At the DFT-HSE06 level, InO8Sc4Tl3 [Pm] shows a mean nearest-neighbour (NN) distance of thallium for a coordination number of 3 of 2.648 Å and a mean nearest-neighbour (NN) distance of indium for a coordination number of 3 of 2.402 Å.